Q: What does r2SCAN give for Zr2InN MAX phase (uniaxial strain ∥ [0001]: -1%)?
A: The volume is 17 Å³/atom.

Q: What does PBEsol+DMFT give for Co2IrSi2 (P3m1)?
A: The largest lasting moment of a d shell in the paramagnet is 0.663 μB, the largest instantaneous moment of a d shell is 1.585 μB and the mass enhancement of the quasiparticles is 1.395.

Q: What does MACE-MPA-0 (machine-learned potential) give for NbMoCo (P3m1)?
A: The energy of formation is 0.3 eV/atom.

Task: estimate the HSE06 result for La4PTe3 (R-3m) (remark: doubtful: it includes the strain energy of another functional's geometry).
Answer: energy of formation -1.8 eV/atom

Task: estimate the r2SCAN+rVV10 result for WCo3Si5 (I-4m2) (-0.8% biaxial strain in the (001) plane).
Answer: density of states within about 0.2 eV of the Fermi level 0.256 states/eV per atom, energy relative to the unstrained cell 1.590 meV/atom and mean in-plane stress, positive in tension -2.437 GPa

Q: What does PBEsol give for KTaO2 (R3m)?
A: The static permittivity is 11.

Q: What does PBEsol give for HfMnPd6 (P4/mmm)?
A: The elastic constant C44 is 111.7 GPa, the Poisson's ratio (Hill average) is 0.320, the longitudinal speed of sound in a polycrystal is 4.915 km/s, the transverse speed of sound in a polycrystal is 2.528 km/s and the elastic Debye temperature is 342.3 K.

Task: estimate the HSE06 result for K3BBi2 (C2/c).
Answer: computed band gap 1.2 eV

Task: estimate the r2SCAN-L result for Co2Si (Fm-3m).
Answer: net moment 0.1 μB/atom

Task: estimate the PBEsol result for MnRhCoAl (F-43m).
Answer: volume 12 Å³/atom

Q: What does r2SCAN give for Li2BaSiO4 (I-42m) ((100)-plane biaxial strain: +1%)?
A: The lattice constant c is 7.099 Å, the density is 4.057 g/cm³, the mean distance to the nearest neighbour is 1.877 Å, the shortest distance from Li to its first shell of neighbours is 2.078 Å, the longest distance from Li to its first shell of neighbours is 2.134 Å and the strain normal to the (100) plane is -0.936 %.

Q: What does r2SCAN give for Fe4N3 (I4/mmm)?
A: The computed band gap is 0.0 eV.